formula	space group	theory	result
Cu1 Np1 O1 P1	P4/nmm	r2SCAN	largest atomic moment 2.81 μB; magnetisation 0.00 T; size of the spin polarisation at Fermi level 0.0 %; lead of parallel spins over the best other order -7 meV per magnetic atom
Fe2 S3 Se1	Pm	HSE06	computed band gap 1.9 eV
O8 Pb3 Zr1	R-3	HSE06	computed least direct gap 1.80 eV
Cr1 F6 Li1 Mn1	C2/c	PBE	computed band gap 1.4 eV